DFT results

We ran PBE0-D3(BJ)//ωB97X-D3(BJ) on the gas-phase dissociative ionization e⁻ + SiCl(OH) → SiCl⁺ + OH + 2 e⁻ (remark: not checked against measurements) and found that its thermodynamic energy threshold E_thr at 0 K is 12.57 eV.